Computed values

| Compound | Symmetry | System | Functional | Drift velocity of electrons at 300 kV/cm [10⁷ cm/s] | Mean energy of electrons at 300 kV/cm [eV] | Mean velocity of electrons over their first 50 nm at 300 kV/cm [10⁷ cm/s] | Electron mobility along the field by Monte Carlo [cm²/(V s)] |
|---|---|---|---|---|---|---|---|
| ordered Mg0.5Zn0.5O | No. 156 | bands: hse06, direction: fastest, kelvin: 300, field: 300, length: 50 | ensemble Monte Carlo (on r²SCAN's valleys corrected by HSE06) | 1.82 | 0.114 | 1.75 | 300 |